Cu12InSn2 (I4/m, #87) by DFT-PBEsol -> formation energy 0.01 eV per atom
Mg2Fe3Ge (R-3m, #166) by PET-OMat-S (machine-learned potential) (remark: without LO-TO splitting) -> highest zone-center phonon 315 cm⁻¹
Mg3Be2Se4Te (R3m) by DFT-HSE06 -> electron effective mass 0.21 electron masses
V3W2C2N3 (R3m, #160) by DFT-r2SCAN -> formation energy -0.48 eV per atom
KRbLiHgF6 (P42/mmc, #131) by SevenNet-0 (machine-learned potential) -> volume 15.8 Å³ per atom
Pt6Al (R-3, #148) by DFT-r2SCAN -> density of states within about 0.2 eV of the Fermi level 0.774 states/eV per atom
ZrTaN2 (Pmma) by DFT-HSE06 -> bulk modulus 315 GPa
VRh2Ga (I4/mmm) by MACE-MPA-0 (machine-learned potential) -> shear modulus (Hill average) 79.43 GPa, Young's modulus (Hill average) 210.2 GPa, elastic constant C11 264.6 GPa, elastic constant C12 153.3 GPa, elastic constant C13 167.7 GPa, elastic constant C33 279.4 GPa